First-principles data

formula, symmetry, case, theory, D(E) averaged from about 0.4 eV below to about 0.4 eV above EF [states/eV per atom]
tetragonal Ti5Rh3, P4/mmm, "Hf_Ti (site 1 of 3), 1 in 20", DFT-PBEsol, 0.845
trigonal Mg3Au, P31m, "Ag_Au, 1 in 18", DFT-r2SCAN, 0.271
triclinic LaAu10Ag2, P-1, -, WC, 0.297
tetragonal ordered Zr0.5Ti0.5N, P4mm, "S_N (site 3 of 6), 1 in 24", DFT-HSE06, 0.329
orthorhombic MgLa2Zn4Si3, C222, -, DFT-PBEsol, 0.332
B1 cadmium monoxide, -, "Bi_Cd, 1 in 16", DFT-r2SCAN, 0.048
Ni2Cu3Al3, P-62m, -, r²SCAN+rVV10, 0.291
trigonal TiV8Mo3, P3m1, "Nb_V (site 1 of 4), 1 in 24", BEEF-vdW, 0.871